First-principles data

Compound, Space group, Functional, Result
Ca3RhIn3Ge2, P-62m, r²SCAN, ρλ product along the least favorable axis 20.7 ×10⁻¹⁶ Ω m²
Ba3Hf2MoO9, C2/m, r2SCAN+U shifted to the HSE06 gap, theoretical excess of the optical onset over the energy gap 1.93 eV; photon energy at which the direct absorption coefficient reaches 10 μm⁻¹ 3.43 eV; 589 nm absorption coefficient due to k-conserving transitions 0.014 per μm; η_max of an ideal 0.5 μm thick solar cell (direct transitions only) 1.7 %